Calculated properties

the chlorine–zirconium neutral-atom pair in isolation (most stable electronic state found) was studied in scalar-relativistic r2SCAN, where its E_HOMO at R = 1.2 Å equals -3.55 eV, its E_HOMO at R = 1.3 Å equals -3.04 eV, its E_HOMO at R = 1.4 Å equals -3.62 eV, its E_HOMO at R = 1.5 Å equals -3.58 eV, its E_HOMO at R = 1.6 Å equals -3.61 eV and its E_HOMO at R = 1.8 Å equals -3.70 eV.

Within PBE0-D3(BJ)//ωB97X-D3(BJ), the gas-phase oxygen transfer CuCl + N2O → CuOCl + N2 (remark: the same calculation in ωB97M-V missed its lab check on activation energies) is found to have an enthalpy of the transition state at 298 K relative to the separated reactants for step 2 of 2 on the triplet pathway of 139.9 kJ mol⁻¹.

Within r2SCAN+rVV10, the ZrN(100)-supported Ru_6 cluster (bare support) (unreacted with the surface) (remark: this method missed its lab check; the flat form isn't level) is found to have an energy of the heaped or upright form less the flat-lying form of -1.01 eV.

Within LAK on r2SCAN geometries, an O atom (bonded to 3 In; 2.96 Å from the defect) at an O vacancy holding one H (charge -1; as H on metal; the missing O was bonded to 1 In and 2 Zn; nearest metals In at 1.7 Å, Zn at 1.8 Å, Zn at 1.9 Å, Zn at 2.5 Å and Zn at 3.2 Å) in InGaZnO4 in a low-density amorphous state at 5.24 g/cm³ (remark: such values missed their lab check; a learned potential made the glass; metals trap two of the electrons, and in HSE06 such forms are almost never as stable as charge +1) is found to have a ¹⁷O quadrupole coupling constant (C_Q) of 4.49 MHz.

the reaction of the [Cu(H2O)4]⁺ cation with the C3H2O4²⁻ dianion in water to produce [Cu(C3H2O4)(H2O)2]⁻ plus 2 H2O (ligand, in any protonation state: malonate) was studied in LC-ωPBE-D3(BJ)/SMD//B3LYP-D4 with no outer waters (remark: the same calculation in ωB97M-V/SMD missed its lab check; the method's mean absolute error on like measurements is 8.8 log units), where its log10 K_assoc at T = 25 °C equals 7.8.

BOC(CH3)(CHC(CH3)(O))* on Ru(10-15) was studied in rev-vdW-DF2, where its shortest B–Ru bond length between adsorbate and surface equals 2.16 Å, its shortest C–Ru bond length between adsorbate and surface equals 2.17 Å, its shortest O–Ru bond length between adsorbate and surface equals 2.02 Å, its d(B–O) in the adsorbate equals 1.38 Å, its d_max(O-C) within the adsorbate equals 1.43 Å and its maximum C–C bond distance in the adsorbate equals 1.50 Å.

The band of the antisymmetric deformation of CH3 bonded to O (4 modes per cell) at the reacting site after the step O-H* + Si(nPr)(OMe)3 → O-Si(nPr)(OMe)2* + MeOH on amorphous SiO2 surface with 4.1 OH groups per nm² (cell area 1.5 nm²) was studied in DFT (PBEsol) (remark: not checked against measurements; one small patch, and a learned potential made the glass; the product may have lower forms), where its out-of-plane IR intensity per cell equals 4.3 km/mol.

Within DLPNO-CCSD(T)/CBS//B3LYP-D4 plus ωB97M-V/SMD solvation with no outer waters and a literature proton hydration energy, the acid dissociation C6H16NO3⁺ ⇌ C6H15NO3 + H⁺ in water (ligand, in any protonation state: triethanolamine) (remark: the same calculation in ωB97M-V/SMD missed its lab check; the method's mean absolute error on like measurements is 3.2 log units) is found to have an acid ionization constant (pK_a) at 25 °C of 11.5.

Within DD-PBE0, N on O's site in amorphous In-Ga oxide (In:Ga = 1:2) (at an O site originally bonded to Ga at 1.93 Å, Ga at 1.95 Å, Ga at 1.97 Å, In at 2.15 Å) (remark: a learned potential made the glass; not checked against measurements, and a related check on crystals missed; one site in one model; may include the glass's own relaxation; includes a lasting rearrangement of the glass) is found to have a (+/-) charge transition level below the CBM of 1.18 eV and a (+/-) charge transition level above the VBM of 2.82 eV.

The reaction [C6H13S]* + MoCl5 → Cl* + [C6H13S]MoCl4 at a full inhibitor layer of hexanethiol (bound by HexSH → C6H13S* + ½ H2; 5.6 per nm²), less one molecule per cell, on bare TiN(100) surface (cell footprint 1.78 nm², gas pressure set to 10 Pa) was studied in transition-state theory on rev-vdW-DF2//r2SCAN+rVV10 (remark: not checked against measurements; from a constrained structure, not a true saddle; the adsorbed precursor is ionized, so this holds only at about one per cell; the products lie above the transition state; with estimated vibrations), where its log10 k_fwd (k_fwd in s⁻¹, adsorbed reactant) at 400 °C equals 4.3.

Within r2SCAN ΔSCF on HSE06 geometries, an O atom (bonded to 2 Si at 1.64 to 1.66 Å with an angle of 145°; 1.7 Å from the defect's centre; 0.1 Å into the Si from the Si/SiO2 interface at the channel's upper face) at a Si dangling bond (backed by two Si and one O) (charge 0; spin moment 1 μB; 0.5 Å into the Si from the Si/SiO2 interface at the channel's upper face) in a stack of La-doped HfO2/SiO2 on Si(001) (remark: atoms' shifts narrowly missed their lab check; one small model of the interface; the mean of any spin-split line; includes this model's interface dipole) is found to have an O 1s CLS vs. the average BE in the interior of the defect-free a-SiO2 layer atop the channel of -1.21 eV.

Within HSE06 on r2SCAN geometries, an O atom (bonded to 4 In; 3.11 Å from the defect) at interstitial H (charge +1; as a hydroxyl; nearest metals Zn at 2.4 Å, In at 2.6 Å, Ga at 2.6 Å, In at 2.8 Å and In at 3.1 Å) in amorphous In-Ga-Zn oxide (In:Ga:Zn = 5:1:3) (remark: such values missed their lab check; a learned potential made the glass) is found to have a ¹⁷O quadrupole coupling constant (C_Q) of -2.94 MHz.

The Au-F pair (Au(Si)–F(i)) in diamond cubic silicon (Fd-3m, No. 227) (q = 0, point group C1) was studied in RPBE at r2SCAN's lattice (remark: the ground state's spin is unsure; further local modes may be missing), where its F–Si bond length at the defect (64-site supercell, single k-point) equals 1.643 Å.

the gas-phase ion-pair formation e⁻ + MgCl(OSiMe3) → MgCl⁻ + OSiMe3⁺ (rearranged) + e⁻ was studied in B2GP-PLYP-D3(BJ)//ωB97X-D3(BJ) (remark: not checked against measurements), where its thermochemical threshold Eth(0 K) equals 9.40 eV.

Within r2SCAN+rVV10, polar orthorhombic (Pca21) ZrO2 with Ge on 3.12% of the cation sites and uncompensated vacancies on 1.56% of the O sites (stress-free, one quasi-random Zr31GeO63 cell, uniform polarization reversal with oxygen crossing the cation planes, through Pbcm) is found to have a mean displacement of the anion sublattice relative to the cation sublattice of 0.722 Å and a mean effective charge of an anion over its switching displacement of -2.04 e.

a short-circuited NbN(111)/Ga0.67Sc0.33N(0001)/NbN(111) capacitor with a wurtzite film and Nb-terminated electrodes (8-cation-layer film, minority cations ordered in zigzag chains, NaCl-type NbN electrodes strained to the film's lattice, monodomain, sharp interfaces) was studied in LDA on r2SCAN+rVV10 geometries (remark: the same calculation in r2SCAN+rVV10 missed its lab check; the electrode is strained by up to 6.2%; includes any change in the interface's bonding), where its n-type SBH difference between polarization states (away from minus toward the electrode) equals 0.17 eV.

the gas-phase dissociative electron attachment e⁻ + SeH(NHMe) → Se(NHMe) + H⁻ was studied in B2GP-PLYP-D3(BJ)//ωB97X-D3(BJ) (remark: not checked against measurements), where its thermochemical threshold Eth(0 K) equals 2.14 eV.

Within HSE06 on r2SCAN geometries, H_N at a c-type screw threading dislocation in GaN (gallium(III) nitride) (P6_3mc, No. 186) (b = [0001], line direction [0001], lowest-energy core found, one defect every 10.4 Å along the line) (remark: the same calculation in r2SCAN missed its lab check in Si) is found to have an Eb to the dislocation (Eb > 0 attractive), EF at midgap, q_core = +1, q_bulk = +2 of 4.34 eV, a dislocation binding energy of the defect with charge +2, positive if attractive of 4.32 eV and a dislocation binding energy of the defect with charge 0, positive if attractive of 5.66 eV.

Within PBE0-D3(BJ), the gas-phase reaction SbH2(NEt2) → SbH2(NHEt) + C2H4 is found to have a magnitude of the imaginary frequency at the transition state of 1222 1/cm, a TS C-H bond distance (cleaving bond) of 1.667 Å, a TS N-C bond distance (cleaving bond) of 1.542 Å and an internuclear distance of the partially formed N-H bond in the activated complex of 1.164 Å.

The reaction HfCpCl3 → C5H4Cl3Hf* + H* (by C-H scission; HfCpCl3 = trichloro(cyclopentadienyl)hafnium) at a full inhibitor layer of acetylacetone (enol) (bound by Hacac → C5H7O2* + ½ H2; 2.7 per nm²) on bare W(110) (1.48 nm² cell, gas at 10 Pa) was studied in transition-state theory on rev-vdW-DF2//r2SCAN+rVV10 (remark: not checked against measurements; assumes that the H is carried off; with estimated vibrations), where its log10 of the site-normalized net reaction rate in s⁻¹ at 150 °C, with competing channels neglected equals -33.0, its log10 of the site-normalized net reaction rate in s⁻¹ at 250 °C, with competing channels neglected equals -27.0 and its log10 of the site-normalized net reaction rate in s⁻¹ at 350 °C, with competing channels neglected equals -22.9.

C6H6 on the (111) surface of iridium was studied in rev-vdW-DF2 (remark: this method missed its lab check on binding energies), where its adsorption free energy in the harmonic approximation at 200 °C and 10 Pa equals -0.94 eV, its adsorption free energy in the harmonic approximation at 300 °C and 10 Pa equals -0.66 eV and its adsorption free energy in the harmonic approximation at 400 °C and 10 Pa equals -0.38 eV.

Within PBEsol at r2SCAN's lattice, Hf on Si's site next to Mg on Si's site in beta-Si3N4 (P63/m) (charge -1, C1 but nearly Cs symmetry) is found to have an interatomic distance d_Mg–N from the defect Mg, averaged over 3 adjacent N atoms of 1.921 Å.

Within rev-vdW-DF2//r2SCAN+rVV10, the etch step *AlF + *F → AlF2(g) (the Al is an adatom, and takes F from the terrace) on F-covered RuAl(110) (4.0 F/nm² on the terrace) (1.00 nm² surface cell) (remark: not checked against measurements; a higher saddle may lie on the way; its electronic state is in doubt; r2SCAN+rVV10's magnetism here may be an artefact; the open-shell product is less sure) is found to have a highest overall barrier between any state and a later state, with the desorption step counted of 3.23 eV.

Within DFT (r2SCAN), a Ru dopant on a Pb site (Ru(Pb)) in Pb2ZrTiO6 (PZT 50/50) (R3m, No. 160) (Wyckoff 3a site, 9-fold coordinated by O, mean neighbour distance 2.77 Å) (remark: this charge state isn't settled) is found to have a nearest-neighbour Ru–O distance, charge state +1 of 1.95 Å, a Ru dopant offset from the lattice site at q = +1 of 1.30 Å, a nearest-neighbour Ru–O distance, charge state 0 of 2.02 Å, a Ru dopant offset from the lattice site at q = 0 of 1.36 Å, a nearest-neighbour Ru–O distance, charge state -1 of 2.05 Å and a Ru dopant offset from the lattice site at q = -1 of 1.53 Å.